First-principles data

Q: What does PBE0-D3(BJ)//ωB97X-D3(BJ) give for gaseous BMe2(hfac) (name: (hexafluoroacetylacetonato)dimethylborane) (remark: not checked against measurements)?
A: The first vertical ionization energy is 9.59 eV, the adiabatic ionisation potential (AIP) is 8.84 eV, the electron affinity (vertical) is 1.80 eV, the AEA is 2.31 eV and the vertical detachment energy (VDE) of the anion is 2.77 eV.

Task: estimate the r²SCAN-D4//ωB97X-D3(BJ) result for gaseous Zr(NCO)(OMe)3 (name: (isocyanato)trimethoxozirconium) (remark: not checked against measurements; this method's vertical and adiabatic electronic energies are in an impossible order, so at least one is poor).
Answer: first vertical ionization energy 9.02 eV and adiabatic ionisation potential (AIP) 9.10 eV

Q: What does PBE0-D3(BJ)//ωB97X-D3(BJ) give for gaseous LaEt2(NH2) (name: amidodiethyllanthanum) (remark: not checked against measurements)?
A: The first vertical ionization energy is 7.24 eV, the adiabatic ionisation potential (AIP) is 6.43 eV, the AEA is 0.31 eV and the vertical detachment energy (VDE) of the anion is 0.60 eV.